DFT results

1. CdGaAlTe4 (I-4): r2SCAN+rVV10 cell volume per atom 31.9 Å^3/atom
2. cubic Cs₂KTlF₆ (Fm-3m, No. 225): DFT (r2SCAN) density 4.99 g/cm³, ΔE vs. competing phases -33 meV/atom, cohesive energy 3.64 eV per atom
3. Ca2Ga2Te (R-3m): DFT (r2SCAN) cell volume per atom 26.6 Å^3/atom
4. tetragonal TlCuZnS₂ (I-4m2, No. 119): r2SCAN+rVV10 static dielectric constant κ 32.7